## rhombohedral Ti₂AlC (112̄0) surface (R3m), slab thickness = 4.5 Å
HISS results
density of states within about 0.2 eV of the Fermi level: 0.402 states/eV per atom

## rhombohedral La₂CoSi (112̄0) surface (R3m), slab thickness = 6.1 Å
HSE06 results
density of states within about 0.2 eV of the Fermi level: 0.717 states/eV per atom

## trigonal Mg₂YAs₂ (101̄1) surface (P3̄m1), slab thickness = 13.1 Å
HSEsol results
density of states within about 0.2 eV of the Fermi level: 0.282 states/eV per atom

## TiZnBi, (001)-cut slab, thickness ≈ 14 Å, indexed as {001} in the underlying tetragonal cell, As substituted for the outermost Bi
r²SCAN results
density of states within about 0.2 eV of the Fermi level: 0.549 states/eV per atom

## ZrNiBi (F-43m), (110) surface, 11.0 Å film
SCAN+rVV10 results
density of states within about 0.2 eV of the Fermi level: 0.492 states/eV per atom

## tetragonal Zr₃Au (110) surface (P4/mmm), slab thickness = 6.8 Å
HSE06 results
density of states within about 0.2 eV of the Fermi level: 0.910 states/eV per atom

## hexagonal HfAu₂Al (101̄0) surface (P6₃/mmc), slab thickness = 7.6 Å
HISS results
remark: doubtful
density of states within about 0.2 eV of the Fermi level: 0.407 states/eV per atom

## monoclinic Ta₂NbMo₈ (001) surface (C2/m), slab thickness = 13.7 Å
HSE12s results
density of states within about 0.2 eV of the Fermi level: 0.543 states/eV per atom

## CaY2As2 (P4/mbm)
GGA-PBEsol results
density of states within about 0.2 eV of the Fermi level: 0.291 states/eV per atom
shear modulus (Hill average): 49.16 GPa
Young's modulus (Hill average): 119.9 GPa
elastic constant C11: 132.6 GPa
elastic constant C12: 36.31 GPa
elastic constant C13: 39.26 GPa

## hexagonal SrZnGa (P6₃/mmc)
HSE06 results
density of states within about 0.2 eV of the Fermi level: 0.675 states/eV per atom

## tetragonal Cr₂As (001) surface (P4/nmm), slab thickness = 6.2 Å
TASK results
density of states within about 0.2 eV of the Fermi level: 0.880 states/eV per atom
spin polarisation near the Fermi level: 58.40 %
largest spin moment on one atom: 3.569 μB

## Zr4AsN2S (P-6m2)
r2SCAN+D3(BJ) results
density of states within about 0.2 eV of the Fermi level: 0.374 states/eV per atom